We ran vdW-DF2 on O₃/Pd(111), clean surface (associative (non-dissociative) adsorption at 0.95 nm⁻²) (remark: at best metastable, as a reacted form is lower in r2SCAN+rVV10) and found that its shortest O_ads–Pd_surf bond distance is 2.07 Å.